First-principles data

formula & symmetry & system & functional & remark & total energy per atom referenced to zero strain [meV per atom] \\
\hline
trigonal ZrNb$_2$SeTe$_5$ & P3m1, No. 156 & (0001) in-plane biaxial strain of +2.4% & r²SCAN+D3(BJ) & doubtful & 10.03 \\